compound, system, functional, remark, result
m-hafnium oxide, "hafnium vacancy paired with tungsten incorporated on the hafnium sublattice, total spin moment of 2 μB in the +2 charge state and 1 μB in the +1 charge state", HISS, the same atoms are lower as another defect; the pair isn't bound at some charges, mass-weighted lattice relaxation ΔQ between the +2 and +1 charge states 3.69 amu^½ Å; ΔR_max between charge states +2 and +1 0.26 angstrom
reaction Cu(hfac)2(g) + 5 H2(g) + 8 O2(g) → Cu(s) + 10 CO2(g) + 12 HF(g), hfac: hexafluoroacetylacetonate, RPBE//rev-vdW-DF2, "this method missed its lab check, putting depositions too far uphill", electronic reaction energy ΔEr -41.23 eV; reaction free energy at 200 °C with each gas at 1 bar -46.55 eV; reaction free energy at 300 °C with each gas at 1 bar -47.77 eV; reaction free energy at 400 °C with each gas at 1 bar -48.99 eV